DFT (PBEsol) predicts that tetragonal La₂Ta₂O₇Cl₂ in P4₂/m has a crystallographic density Dx of 6.59 g cm⁻³ and a decomposition energy (negative if stable) of 71 meV per atom.
hybrid DFT (HSE06) predicts that monoclinic LiCa₅V₃O₉ in C2/m (remark: the magnetic order is undecided) has a maximum local magnetic moment of 2.19 μ_B, a Js of 0.00 T and an energy by which FM order is favored over the best competing order of -79 meV per magnetic atom.
r2SCAN+rVV10 predicts that a (123̄0) slab of trigonal Al₁₃AsP₁₀Se₃ in P3 (remark: may be polar) has a surface energy σ of 1.01 J/m².
DFT (r2SCAN) predicts that the (110) surface of RhIr3Si2 in P-4m2 has a surface energy σ of 2.25 J/m².
hybrid DFT (HSE06) predicts that tetragonal ditantalum pentoxide in I4₁/amd has a calculated energy band gap of 3.79 eV. Experimentally, Ta2O5 (phase not stated) has a band gap of 3.9 eV.
r2SCAN+rVV10 predicts that GaF3 in R-3c has a crystallographic density Dx of 4.73 g cm⁻³ and a cohesive energy Ec of 4.37 eV per atom. Measurements on it find a density of 4.47 g/cm³ (rhombohedral) and a cohesive energy of 4.35 eV per atom (heats of formation).
r2SCAN+rVV10 predicts that KB2C4N in P1 has a cell volume per atom of 12.8 Å³ per atom.
DFT (r2SCAN) gives hexagonal TiV₂AlB₄ in P6₃/mmc a cell volume per atom of 9.9 Å³ per atom.